First-principles data

compound & space group & case & functional & remark & result \\
\hline
L12 TiAl$_3$ & Pm-3m, No. 221 & ε$_{biax}$ = +1% in the (001) plane, all other strains zero & LAK & - & electronic DOS in a window of about ±0.2 eV centered on the Fermi energy 0.554 states/eV per atom; average electron speed at the Fermi level 5.437 10⁵ m/s; elastic strain energy 2.888 meV/atom; mean in-plane stress σ$_∥$ (positive = tensile) 2.965 GPa \\
HfGeSe$_4$ & I4$_1$/a, No. 88 & -1.2% axial strain in the [100] direction & r2SCAN & without LO-TO splitting & highest optical phonon frequency at Γ 257 cm^-1 \\
Sc$_2$SbBi & P6$_3$/mmc, No. 194 & (0001)-plane biaxial strain: +0.5% & PBEsol & - & softest optical mode frequency at q = 0 (negative if unstable) 57.73 cm^-1 \\
Ba$_2$MgS$_2$Cl$_2$ & I4/mmm, No. 139 & - & r2SCAN & - & a-axis length 4.949 angstrom; unit cell dimension c 15.95 angstrom; density 3.689 g/cm³; mean nearest-neighbor separation 2.774 angstrom \\